DFT results

Task: estimate the DFT (r2SCAN) result for silicon substituting for germanium at the Al(001)/Ge(001) interface (1.55×10¹⁴ per cm²) (remark: an idealized interface; this method failed its lab check).
Answer: Φ<sub>Bn</sub> 0.16 eV and valence-band Schottky barrier 0.19 eV

Task: estimate the r²SCAN with HSE06 band edges result for the Ba–AlGaN<sub>2</sub>(10-10) interface (remark: this method failed its lab check).
Answer: n-SBH 1.10 eV and p-SBH 3.08 eV

Q: What does r²SCAN with HSE06 band edges give for Er3Si5 on Si(001), with segregated Sb (remark: this method failed its lab check; 4f levels left out)?
A: The n-SBH is 0.29 eV and the p-SBH is 0.83 eV.

Task: estimate the r²SCAN with HSE06 band edges result for the PdSn<sub>4</sub>–AlGaN<sub>2</sub>(0001) interface (remark: this method failed its lab check).
Answer: n-SBH 1.61 eV and p-SBH 2.57 eV

Task: estimate the r²SCAN+rVV10 with HSE06 band edges result for Rh(111) on Ta3N5(110) (pseudobrookite structure).
Answer: n-SBH 0.81 eV

Task: estimate the r²SCAN+rVV10 with HSE06 band edges result for an Ir(100) contact to HfSe<sub>2</sub> monolayer (remark: the sheet didn't stay whole; this method failed a lab check: a barrier's change between two contacts, against spectra).
Answer: n-SBH 0.844 eV and p-SBH 0.292 eV

Task: estimate the r²SCAN+rVV10 with HSE06 band edges result for face-centered cubic Pt(110) on top of trigonal Si<sub>3</sub>N<sub>4</sub>(10-10) (remark: this method failed a lab check: a barrier's change between two metals on one substrate).
Answer: n-SBH 4.42 eV and p-SBH 1.72 eV

Task: estimate the r²SCAN+rVV10 with HSE06 band edges result for monolayer α-In2Se3 (octahedral In down) on Nb(100) (remark: the sheet didn't stay whole; this method failed a lab check: a barrier's change between two contacts, against spectra).
Answer: n-SBH 0.131 eV and p-SBH 1.407 eV

Task: estimate the r²SCAN+rVV10 with HSE06 band edges result for Cu(111)/Cu<sub>2</sub>O(111).
Answer: n-SBH 0.88 eV

Task: estimate the r²SCAN+rVV10 with HSE06 band edges result for P63/mmc Hf(0001) on P-3m1 SnSe2(0001) (remark: this method failed a lab check: a barrier's change between two metals on one substrate).
Answer: n-SBH 0.37 eV and p-SBH 0.90 eV

Q: What does r²SCAN with HSE06 band edges give for Ni3Si on SiGe(001)?
A: The n-SBH is 0.74 eV and the p-SBH is 0.29 eV.

Task: estimate the r²SCAN with hybrid band edges result for a Ti<sub>0.7</sub>Ba<sub>0.3</sub>O<sub>1.7</sub> gate dielectric on 4H-SiC (remark: a learned potential made the glass; this method failed a lab check: barrier for electrons).
Answer: conduction band step from 4H-SiC to Ti<sub>0.7</sub>Ba<sub>0.3</sub>O<sub>1.7</sub> -0.058 eV

Task: estimate the r²SCAN+rVV10 with HSE06 band edges result for CuAu-type NbIr(110) on top of hexagonal Li<sub>3</sub>P(10-10) (remark: this method failed a lab check: a barrier's change between two metals on one substrate).
Answer: n-SBH -0.25 eV and p-SBH 1.53 eV

Task: estimate the r²SCAN+rVV10 with HSE06 band edges result for tetragonal TiAlN<sub>2</sub>(001) [rock salt (100)] on top of tetragonal Cu<sub>2</sub>S(101) (remark: this method failed a lab check: a barrier's change between two metals on one substrate).
Answer: n-SBH 0.39 eV and p-SBH 0.92 eV

Task: estimate the r²SCAN+rVV10 with HSE06 band edges result for tetragonal ZrS(001) on top of SiO<sub>2</sub>(001) (P4<sub>1</sub>2<sub>1</sub>2) (remark: this method failed a lab check: a barrier's change between two metals on one substrate).
Answer: n-SBH 2.23 eV and p-SBH 5.32 eV

Q: What does r²SCAN with HSE06 band edges give for the Ti<sub>5</sub>Si<sub>3</sub>–ZnTe(110) interface (remark: this method failed a lab check: a barrier's change between two contacts on one III–V crystal; this method failed a lab check: a barrier's change between two nitrides or other such compounds on Si or Ge)?
A: The n-SBH is 0.80 eV and the p-SBH is 1.16 eV.

Q: What does r²SCAN with HSE06 band edges give for the C<sub>49</sub>-TiSi<sub>2</sub>–Si(110) interface, with interfacial Sr (remark: this method failed its lab check)?
A: The n-SBH is 0.57 eV and the p-SBH is 0.55 eV.

Task: estimate the r²SCAN with HSE06 band edges result for the VRh<sub>3</sub>–diamond(001) interface (remark: this method failed its lab check).
Answer: n-SBH 4.20 eV and p-SBH 1.10 eV

Q: What does r²SCAN+rVV10 with HSE06 band edges give for tetragonal CoPt(101) on top of orthorhombic MgB<sub>4</sub>(001) (remark: this method failed a lab check: a barrier's change between two metals on one substrate)?
A: The n-SBH is 0.78 eV and the p-SBH is -0.10 eV.

Task: estimate the r²SCAN with HSE06 band edges result for the VPd<sub>3</sub>–SiGe(110) interface (remark: this method failed its lab check).
Answer: n-SBH 0.80 eV and p-SBH 0.23 eV

Task: estimate the r²SCAN+rVV10 with HSE06 band edges result for monolayer InSe on In(101) (remark: this method failed a lab check: a barrier's change between two contacts, against spectra).
Answer: n-SBH 0.139 eV and p-SBH 2.273 eV

Task: estimate the r²SCAN+rVV10 with HSE06 band edges result for Ir(111) on LaOCl(001) (matlockite structure).
Answer: n-SBH 2.28 eV

Task: estimate the r²SCAN+rVV10 with HSE06 band edges result for Co(0001) on Li-ended LiAlO2(101) (γ-LiAlO2 structure).
Answer: n-SBH 2.07 eV

Q: What does r²SCAN with HSE06 band edges give for the AuGa<sub>2</sub>–Ge(111) interface (remark: this method failed its lab check)?
A: The n-SBH is 0.65 eV and the p-SBH is 0.01 eV.